Computed values

amorphous InGaZnO4, O atom (bonded to 1 In and 3 Zn; 3.02 Å from the defect) at interstitial H (charge +1; as a hydroxyl; nearest metals Zn at 2.6 Å, In at 2.6 Å, Ga at 2.6 Å, In at 2.7 Å and Zn at 2.8 Å)
functional: r²SCAN
remark: not checked against measurements; a learned potential made the glass; includes a lasting rearrangement of the glass; without the cell's charged background, about 0.2 eV higher per unit of positive charge; with the core hole its sign may differ
O 1s XPS binding energy shift (initial-state approximation) referenced to the mean of all O sites in the defect-free film: 0.12 eV
initial-state chemical shift of the O 1s XPS binding energy from the same atom's defect-free value: 0.44 eV

a-GaZnO (Ga:Zn = 5:1), O atom (bonded to 2 Ga and 1 Zn; 3.95 Å from the defect) at interstitial H (charge -1; as H on metal; nearest metals Ga at 1.6 Å, Ga at 2.7 Å, Ga at 3.2 Å, Ga at 3.2 Å and Zn at 3.4 Å)
functional: r²SCAN
remark: not checked against measurements; a learned potential made the glass; usually not the lowest form at this charge; includes a lasting rearrangement of the glass; without the cell's charged background, about 0.2 eV higher per unit of positive charge; with the core hole its sign may differ
O 1s XPS binding energy shift (initial-state approximation) referenced to the mean of all O sites in the defect-free film: 0.09 eV
initial-state chemical shift of the O 1s XPS binding energy from the same atom's defect-free value: -0.10 eV